{"compound": "rhombohedral Y2Zn2Se", "space_group": "R-3m, no. 166", "method": "r²SCAN", "mean net atomic charge of Y from Bader analysis [e]": 1.72, "mean net atomic charge of Zn from Bader analysis [e]": -0.93, "mean net atomic charge of Se from Bader analysis [e]": -1.58}
{"compound": "orthorhombic Ca3AgAu6Ge4", "space_group": "Imm2, no. 44", "method": "r²SCAN", "plasma frequency [eV]": 3.62, "root mean square (RMS) electron velocity on the Fermi surface [×10⁵ m/s]": 5.73, "ρ·λ [×10⁻¹⁶ Ω m²]": 23.7, "ωp,min [eV]": 2.79, "largest intraband plasma frequency [eV]": 4.75, "resistivity × MFP along the best axis [×10⁻¹⁶ Ω m²]": 13.9}
{"compound": "tetragonal AgMg2AlTe4", "space_group": "I-42m, no. 121", "method": "r2SCAN+rVV10", "4d-projected electron count per Ag site in the occupied bands": 9.9, "occupied Ag 4d band centre relative to the VBM [eV]": -3.21, "3p-projected electron count per Al site in the occupied bands": 1.8, "5s-projected electron count per Te site in the occupied bands": 1.8, "occupied Te 5s band centre relative to the VBM [eV]": -10.62, "5p-projected electron count per Te site in the occupied bands": 4.9}
{"compound": "orthorhombic Ag2BiGaS4", "space_group": "Pmn21, no. 31", "method": "r2SCAN shifted to the HSE06 gap", "n(0)": 2.65, "ε_inf": 7.04, "n(589 nm)": 2.96, "optical birefringence (λ → ∞)": 0.336, "optical birefringence at 589 nm": 0.550, "direct absorption onset at α = 1 μm⁻¹ [eV]": 2.37}
{"compound": "cubic Zr(BH4)4", "space_group": "P-43m, no. 215", "method": "r2SCAN+rVV10", "mean Bader atomic volume of zirconium [Å³]": 11.2, "mean Bader atomic volume of boron [Å³]": 4.0, "mean Bader atomic volume of hydrogen [Å³]": 10.3}
{"compound": "SmCuPCl", "space_group": "R-3m", "method": "r2SCAN+rVV10", "ΔE(VB1–VB2) [eV]": 0.00}
{"compound": "triclinic Na3Gd(PO4)2", "space_group": "P-1, no. 2", "method": "r²SCAN", "μ_0M_s [T]": 0.48}
{"compound": "RbLa2C6O6N6Cl", "space_group": "P63/m", "method": "r²SCAN", "electron eff. mass (ab plane) [m_0]": 30}
{"compound": "tetragonal Ag15In4Al", "space_group": "P4/mmm, no. 123", "method": "r²SCAN", "R(450 nm) [%]": 68, "R(550 nm) [%]": 83, "R(633 nm) [%]": 86, "R(650 nm) [%]": 86}
{"compound": "monoclinic IrCuZn", "space_group": "C2/m, no. 12", "method": "r²SCAN", "formation energy from the elements [eV per atom]": -0.06}
{"compound": "orthorhombic MnSnVSe3", "space_group": "Cmcm, no. 63", "method": "r²SCAN", "mean net atomic charge of Mn from Bader analysis [e]": 0.95, "mean net atomic charge of Sn from Bader analysis [e]": 0.50, "mean net atomic charge of V from Bader analysis [e]": 1.34, "mean net atomic charge of Se from Bader analysis [e]": -0.93}
{"compound": "Ba3Ca2Au2", "space_group": "C2/m", "method": "r²SCAN", "EFG Vzz (Ca) [×10²¹ V/m²]": 1.80, "(Vxx − Vyy)/Vzz at the Ca site": 0.43, "Ca quadrupolar coupling constant CQ (absolute value) [MHz]": 1.77, "frequency of the uppermost Ca NQR line [MHz]": 0.373}
{"compound": "pyrochlore Lu2Mn2O7", "method": "r2SCAN+U", "elastic constant C11 [GPa]": 385, "elastic constant C12 [GPa]": 131, "elastic constant C44 [GPa]": 126}
{"compound": "orthorhombic NaZnCo2F8", "space_group": "Cmmm, no. 65", "method": "r2SCAN+U", "magnetization M [μ_B/atom]": 0.00}
{"compound": "trigonal AsI3 (arsenic triiodide)", "space_group": "P-31m, no. 162", "method": "r2SCAN+rVV10", "electron DOS effective mass [m_0]": 1.9, "NC (300 K) [per cm³]": 6.8e+19, "spacing of the two lowest CBs [eV]": 0.01, "effective mass (holes) [m_0]": 1.3, "hole density-of-states effective mass [m_0]": 4.8, "effective density of states in the valence band at 300 K [per cm³]": 2.7e+20}
{"compound": "Ca3Ni3Cu", "space_group": "Cmcm", "method": "r²SCAN", "mean net atomic charge of Ca from Bader analysis [e]": 1.27, "mean net atomic charge of Ni from Bader analysis [e]": -1.05, "mean net atomic charge of Cu from Bader analysis [e]": -0.65}
{"compound": "hexagonal Sc6Pd2Si", "space_group": "P-62m, no. 189", "method": "r²SCAN", "calculated energy band gap [eV]": 0.00}
{"compound": "BaVMoO6", "space_group": "C2", "method": "HSE06", "calculated energy band gap [eV]": 2.51}
{"compound": "monoclinic Cs3KSb2O5", "space_group": "Cm, no. 8", "method": "r2SCAN+rVV10", "electron effective mass m* along a direction tilted 9° from the reciprocal axis a* [m_0]": 0.58, "b-axis electron effective mass [m_0]": 1.0, "effective electron mass at 9° to the c direction [m_0]": 5.2}
{"compound": "monoclinic Sc2V4Co3C3", "space_group": "C2/c, no. 15", "method": "r²SCAN", "mean Bader atomic volume of scandium [Å³]": 10.1, "mean Bader atomic volume of vanadium [Å³]": 9.4, "mean Bader atomic volume of cobalt [Å³]": 16.8, "mean Bader atomic volume of carbon [Å³]": 11.6}
{"compound": "monoclinic CsCaAsS4", "space_group": "P21/m, no. 11", "method": "r2SCAN+rVV10 shifted to the HSE06 gap", "direct absorption onset at α = 1 μm⁻¹ [eV]": 3.34, "calculated E_onset − Eg [eV]": 0.24, "direct absorption onset at α = 10 μm⁻¹ [eV]": 3.92, "coefficient of direct absorption for 589 nm light [per μm]": 0.00, "ideal solar cell efficiency for a 0.5 μm thick absorber with direct absorption only [%]": 2.0}
{"compound": "orthorhombic Hf3Ni2Zn9", "space_group": "Immm, no. 71", "method": "r²SCAN", "L*": 77, "CIELAB red-green coordinate a*": 4, "CIELAB yellow-blue coordinate b*": 4, "CIELAB chroma C*": 6}
{"compound": "tetragonal LaNi2GeAs", "space_group": "P4/nmm, no. 129", "method": "HSE06", "calculated energy band gap [eV]": 0.00}
{"compound": "orthorhombic CaIr5Zn7", "space_group": "Imm2, no. 44", "method": "r²SCAN", "5d-projected electron count per Ir site in the occupied bands": 8.4, "normalized first moment of the occupied Ir 5d projected density of states about EF [eV]": -2.82, "3d-projected electron count per Zn site in the occupied bands": 10, "normalized first moment of the occupied Zn 3d projected density of states about EF [eV]": -7.37}